Computed values

[DFT (PBE)] AlLa2As3 (P-6m2), at 1 GPa: electronic density of states near the Fermi level (within about 0.2 eV) = 0.444 states/eV per atom
[AM05] LaNiO3 (Pm-3m): electronic density of states near the Fermi level (within about 0.2 eV) = 0.476 states/eV per atom
[WC] ordered CuS0.5Se0.5 (P3m1): electronic density of states near the Fermi level (within about 0.2 eV) = 0.747 states/eV per atom
[DFT (PBEsol)] YTi2S4I (P4/mmm): electronic density of states near the Fermi level (within about 0.2 eV) = 0.483 states/eV per atom
[DFT (PBE)] Mn2YbSb2 (P-3m1) (remark: doubtful): electronic density of states near the Fermi level (within about 0.2 eV) = 0.888 states/eV per atom
[DFT (PBE)] Hf3TiC4 (Cmmm), +4.5% shear strain between [010] and [100]: electronic density of states near the Fermi level (within about 0.2 eV) = 0.143 states/eV per atom, energy relative to the unstrained structure = 12.58 meV/atom, shear stress τ = 7.457 GPa
[vdW-DF] GaNi2Ru (Fm-3m): electronic density of states near the Fermi level (within about 0.2 eV) = 1.464 states/eV per atom, avg. Fermi velocity vF = 1.748 10⁵ m/s, spin polarization around the Fermi energy = -46.21 %, maximum atom-resolved spin moment = 0.952 μ_B
[DFT (PBE)] Si3C2Ge (Imm2), -3% biaxial strain in the (001) plane, other dimensions held: electronic density of states near the Fermi level (within about 0.2 eV) = 0.128 states/eV per atom, average in-plane stress (tensile positive) = -10.46 GPa